DFT results

An In atom (bonded to 5 O; 3.37 Å from the defect) at interstitial H (charge -1; as a hydroxyl; nearest metals Zn at 2.4 Å, In at 2.6 Å, In at 3.0 Å, Ga at 3.2 Å and Ga at 3.2 Å) in underdense amorphous InGaZnO4 of density 5.24 g/cm³ was studied in HSE06 on r2SCAN geometries (remark: such values missed their lab check, which had only other elements; a learned potential made the glass; metals trap two of the electrons, and in HSE06 such forms are almost never as stable as charge +1; includes a lasting rearrangement of the glass), where its quadrupole coupling C_Q of ¹¹⁵In equals 250 MHz.